Computed values

Q: What does hybrid DFT (HSE06) give for wurtzite AlN?
A: The calculated band gap is 5.63 eV.
When it is measured, the band gap is 6.0 eV (wurtzite, 300 K).

Q: What does MS-PBEl give for orthorhombic MgCd2S2Se (Imm2, #44)?
A: The volume is 26.2 Å³ per atom.

Q: What does DFT (PBEsol) give for rhombohedral ordered Sr0.5Ca0.5BiO3 (R3, #146) (remark: without LO-TO splitting)?
A: The highest zone-center phonon frequency is 588 cm⁻¹.

Q: What does hybrid DFT (HSE06) give for CaAg2InS4 (I-42m)?
A: The lowest optical phonon at the zone centre (negative if imaginary) is 52.71 cm⁻¹.